DFT results

We ran r2SCAN+rVV10 shifted to the HSE06 gap on the cesium sodium zinc telluride CsNaZnTe2 [C2/c] and found that its n_∞ is 2.27, its electronic contribution to the dielectric constant is 5.14, its RI at 589 nm is 2.45, its long-wavelength Δn is 0.104, its birefringence value (Δn) at λ = 589 nm is 0.111 and its energy at which direct absorption first reaches 1 per micrometre is 2.88 eV.
We ran r2SCAN shifted to the HSE06 gap on the magnesium bismuth nitride Mg3BiN [Pm-3m] and found that its n_∞ is 3.42, its electronic contribution to the dielectric constant is 11.7, its RI at 589 nm is 3.98, its energy at which direct absorption first reaches 1 per micrometre is 1.48 eV, its calculated onset energy in excess of the band gap E_g is 0.22 eV and its energy at which direct absorption first reaches 10 per micrometre is 1.92 eV.
We ran r2SCAN shifted to the HSE06 gap on the barium silver tantalum oxide Ba3AgTa2O9 [C2/m] and found that its n_∞ is 2.24, its electronic contribution to the dielectric constant is 5.01, its RI at 589 nm is 2.92, its long-wavelength Δn is 0.180, its birefringence value (Δn) at λ = 589 nm is 0.485 and its energy at which direct absorption first reaches 1 per micrometre is 2.03 eV.
When the cesium sodium zinc sulfide CsNaZnS2 [C2/c] is calculated with r2SCAN+rVV10 shifted to the HSE06 gap, the n_∞ is 2.02, the electronic contribution to the dielectric constant is 4.09, the RI at 589 nm is 2.09, the long-wavelength Δn is 0.082, the birefringence value (Δn) at λ = 589 nm is 0.089 and the V_d is 19.